First-principles data

With rev-vdW-DF2 on r²SCAN+rVV10 geometries, we obtain for the reaction Si-N + H2 → Si-H + H-N of one molecule with one Si-N bond in silicon-rich amorphous SiN:H containing 13 at.% hydrogen (modeled as Si<sub>52</sub>N<sub>56</sub>H<sub>16</sub>) (single site chosen for low TS energy: bond length 1.79 Å, attacked Si bound to 2 N and 2 Si, leaving N bound to 3 Si, Si–N–Si angles of 112° and 115° to the reacting bond) (remark: the same calculation in r2SCAN+rVV10 missed its lab check on reaction energies; the glass is a bond-switching model; the attacked bond doesn't fully break) a product-state energy with the free molecule plus empty glass as the zero of energy (negative = more stable) of 0.75 eV.

With HSE06 on r²SCAN+rVV10 geometries, we obtain for HfO<sub>2</sub>:Dy (Pca2₁, 18.8% cation-site substitution, 4.69% of O sites vacant for charge balance) (0 GPa, Hf<sub>26</sub>Dy<sub>6</sub>O<sub>61</sub> quasirandom supercell, single configuration) (remark: not checked against measurements; the polar phase is strongly distorted; 4f levels left out) a computed bandgap (counting any defect levels) of 5.5 eV.

With HSE06 ΔSCF on r²SCAN+rVV10 geometries, we obtain for a C atom (bonded to 3 H and Al; one of 3 alike) of intact adsorbed AlMe3 on AlN(0001), with NH2 on three in four of the top Al atoms and NH3 on the rest (coverage 1.00 per nm²) (remark: its lab check passed, but had no case like this; the slab has an unscreened polarization field; the slab's own field lowers the top's lines by roughly 0.55 eV against the substrate's) a C 1s core ionization energy (relative to the vacuum level of the surface with no adsorbate, calibrated using one experimental peak) of 287.03 eV.

Calculations on (Sc, F) co-doped rutile TiO<sub>2</sub> with 2 Sc replacing Ti and 2 F replacing O in 8 formula units (lowest-energy configuration found, zero stress, space group P1) with HSE06 on r²SCAN+rVV10 geometries (remark: not checked against measurements) yield a computed bandgap of 3.9 eV.

Calculations on one N2 molecule in amorphous SiO2 (at one cell's lowest site, centred 3.4 Å from the nearest atom of the undisturbed glass, closest contact N to O 3.27 Å) with rev-vdW-DF2 on r²SCAN+rVV10 geometries (remark: not checked against measurements; a learned potential made the glass) yield an E<sub>sol</sub> (vs. free gas, < 0 if bound) of -0.31 eV.

With PBEsol ΔSCF on r²SCAN geometries, we obtain for an N atom (bonded to 5 Ti at 2.06 to 2.15 Å; 2.4 Å from the defect's centre; in the electrode's outer plane against the amorphous HfO2) at Al on Hf's site (2.4 Å into the amorphous HfO2 from the electrode's outer plane) in a stack of a-HfO<sub>2</sub>/a-SiO<sub>2</sub> between TiN(001) electrodes with 1.7 extra O atoms per nm² (remark: atoms' shifts narrowly missed their lab check; one small model of the interface; includes a wider rearrangement of the stack) a change in the same atom's N 1s binding energy on introducing the defect of -0.11 eV, an initial-state part of the defect-induced N 1s BE shift (same atom, with vs. without the defect) of -0.14 eV and a ΔE<sub>B</sub>^final(N 1s), screening term only, vs. the same atom without the defect of 0.03 eV.

Calculations on the gas-phase dissociation TiMeCl2⁺ → TiMeCl⁺ + Cl with ωB97M-V//ωB97X-D3(BJ) (remark: not checked against measurements) yield an energy change on dissociation at 0 K of 3.68 eV.

Calculations on iridium ditelluride [C2/m, #12] (r²SCAN geometry, b < c < a setting) with r²SCAN + SOC + Boltzmann transport with a constant relaxation time (remark: the same calculation in r2SCAN missed its lab check on Hall coefficients for a constant mean free path; so anisotropic that a polycrystal's value can lie far from the mean) yield an orientationally averaged weak-field ordinary Hall coefficient at 295 K of -2.93 ×10⁻¹⁰ m³/C.

Calculations on V_O near the m-HfO<sub>2</sub>(001)/a-SiO<sub>2</sub> interface (1.9 Å from interface 2 in a-SiO<sub>2</sub>, coordinated by 2 Si) with HISS (remark: one site in one model; a metastable level in HSE06; the same calculation in HSE06 missed its lab check) yield a (+1/0) charge transition level above the VBM of monoclinic HfO<sub>2</sub> of 1.59 eV.

With r2SCAN, we obtain for diffusion of the Mo vacancy along the coincidence interface of tetragonal MoSi2(110) with N-terminated wurtzite AlN(000-1) (matched at 4:9 surface cells, rotated by 0.1°, AlN strained by -2.8% and -3.1%) (remark: this method missed its lab check; an idealized interface) a diffusion barrier along [-111] of 2.92 eV, an in-plane diffusion barrier ⊥ [-111] of 2.92 eV, a lowest activation energy for migration along the boundary minus that in the bulk of -2.98 eV and a migration barrier in the easiest direction minus the bulk's, plus the segregation energy of -5.61 eV.

With r²SCAN + T-matrix and Boltzmann transport, we obtain for a substitutional tantalum impurity at the silicon site in beta-trisilicon tetranitride (charge state +1, free-carrier scattering neglected, directionally averaged) (remark: this method missed its lab check on dopants that give free carriers; the defect's scattering is probably a little low; this method makes the pure crystal's conductivity far too high) a lattice thermal conductivity at room temperature for a defect concentration of 1 × 10¹⁷ cm⁻³ of 203 W/m-K, a phonon thermal conductivity at room temperature and a defect density of 1 × 10¹⁸ cm⁻³ of 190 W/m-K, a lattice thermal conductivity κ<sub>l</sub> (300 K, 1e19 defects/cm³) of 138 W/m-K and a lattice thermal conductivity at room temperature for a defect concentration of 1 × 10²⁰ cm⁻³ of 59.7 W/m-K.

Calculations on an O atom (bonded to 2 Si at 1.60 to 1.64 Å with an angle of 146°; 3.2 Å from the defect's centre; 0.8 Å into the amorphous SiO2 from the interface) at a Si dangling bond (backed by two Si and one Ge, a model of the Pb1 centre) (charge -1; 0.7 Å into the Si0.75Ge0.25 from the interface) in a stack of SiO<sub>2</sub>/strained-Si<sub>0.75</sub>Ge<sub>0.25</sub>(001) (in-plane lattice constant of Si) with PBEsol ΔSCF on HSE06 geometries (remark: atoms' shifts narrowly missed their lab check; one small model of the interface; the alloy is an ordered stand-in) yield a change in the same atom's O 1s binding energy on introducing the defect of -0.63 eV, an initial-state part of the defect-induced O 1s BE shift (same atom, with vs. without the defect) of -0.54 eV and a ΔE<sub>B</sub>^final(O 1s), screening term only, vs. the same atom without the defect of -0.09 eV.

With HSE06 + Boltzmann transport with a constant mean free path, we obtain for Ga5 Ta6 [P6<sub>3</sub>/mmc, #194] (r2SCAN lattice parameters and atomic positions) (remark: the same calculation in r2SCAN missed its lab check) an apparent carrier concentration from the magnitude of the mean Hall coefficient at 295 K of 0.905 ×10²² cm⁻³ and a Hall mobility at 295 K divided by the mean free path in nm of 3.17 cm²/Vs.

Calculations on gaseous RuCl2(OH)⁻ (quintet, anion of: dichloro(hydroxo)ruthenium) with ωB97M-V//ωB97X-D3(BJ) yield a quintet-to-triplet electronic energy change of 0.20 eV.

Calculations on the aqueous equilibrium [TaF3(OH)2(H2O)] + HF ⇌ [TaF4(OH)(H2O)] + H2O with PBE0-D3(BJ)/SMD//B3LYP-D4 with no outer waters (remark: not checked against measurements, and ωB97M-V/SMD's mean absolute error on binding constants is 8.1 log units) yield a log K at 25 °C of 8.2.

With r²SCAN+rVV10, we obtain for the reaction Si-H* + TiCl4 → Si-TiCl3* + HCl (ligand exchange on a hydrogen-ended surface) on dimerized Si<sub>0.5</sub>Ge<sub>0.5</sub>(100)-2×1 with one H adsorbed at each end of every dimer (1.22 nm² surface cell) (remark: one random arrangement of the alloy) a R(H-Cl) in the transition-state geometry, new bond of 1.39 Å, a R(Ti-Si) in the transition-state geometry, new bond of 2.66 Å, a R(Si-H) in the transition-state geometry, bond broken of 2.07 Å, a R(Ti-Cl) in the transition-state geometry, bond broken of 2.67 Å and a lower bound on the imaginary frequency of the transition state of 221 cm⁻¹.

Calculations on an oxygen interstitial defect in iridium [Fm-3m, #225] (minimum-energy position, CN = 4 (O–Ir), via dissociation of H<sub>2</sub>O into dissolved O and free H<sub>2</sub>) with r²SCAN+rVV10 on rescaled r²SCAN geometries (remark: the same calculation in r2SCAN missed its lab check on heats of solution) yield a solution energy without ZPE correction of 4.68 eV and an energy of solution corrected for zero-point vibrations using r2SCAN frequencies of 4.51 eV.

Calculations on the reaction O-H* + Hf(NMe2)4 → O-Hf(NMe2)3* + HNMe2 (with further changes of bonds; Hf(NMe2)4 = tetrakis(dimethylamido)hafnium) on W native oxide, modeled as a-WO<sub>3</sub> with 4.1 OH/nm² (in-plane cell area 1.46 nm², pressure of the gas 10 Pa) with transition-state theory on r²SCAN+rVV10 (remark: this method missed its lab check on sticking probabilities; an upper limit; from a constrained structure, not a true saddle; one patch of a glass that a learned potential made; with estimated vibrations) yield a log10(ν / s⁻¹) of the reaction out of the adsorbed state at 250 °C of 12.2 and a log10[k(250 °C)/s⁻¹] for the adsorbed precursor state reacting of 5.4.

With optB88-vdW//r²SCAN+rVV10, we obtain for the reaction O-H* + MoO2Cl2 → O-MoOCl2(OH)* on OH/4H-SiC(0001) (one OH on every first-layer Si) (0.98 nm² supercell) (remark: not checked against measurements; on the hexagonally stacked one of this polytype's two terraces) a reaction energy from the separated reactants to the adsorbed products of -0.18 eV.

With a collision-limit estimate on CCSD(T)//PBE0-D3(BJ), we obtain for the gas-phase reaction MoO3 → MoO2 + O (remark: not checked against measurements; a large T1 diagnostic) a log10 of an upper bound on the high-pressure rate constant in s⁻¹ at 200 °C of -45.1, a log10 of an upper bound on the high-pressure rate constant in s⁻¹ at 300 °C of -34.1 and a log10 of an upper bound on the high-pressure rate constant in s⁻¹ at 400 °C of -26.4.

Calculations on the Σ3 (11 11 -1)/(115)[1-10] asymmetric tilt grain boundary in fcc Rh with RPBE (remark: the same calculation in r2SCAN missed its lab check) yield a grain boundary energy of 0.845 J/m^2.

Calculations on the post-reaction complex of the ligand exchange ZnCl<sub>2</sub> + AlH<sub>3</sub> → ZnHCl + AlH<sub>2</sub>Cl in the gas phase (spin multiplicity 1) with ωB97M-V//ωB97X-D3(BJ) (remark: not checked against measurements) yield a 298 K enthalpy referenced to the isolated reactants of -163.3 kJ/mol.

Calculations on trimethylgallium (TMG) on pristine TiN(100) (adsorbed without dissociation, 0.86/nm²) with RPA@PBEsol//r²SCAN+rVV10 (remark: not checked against measurements) yield a binding energy to the surface (negative if bound) of -1.26 eV.

With a collision-limit estimate on CCSD(T)//PBE0-D3(BJ) with Lindemann falloff, we obtain for the gas-phase reaction CH3CHCH2 → CH2CH + CH3 (remark: not checked against measurements) a log10 of the upper limit to the rate constant in s⁻¹ at 300 °C in 100 Pa of N<sub>2</sub> of -19.6.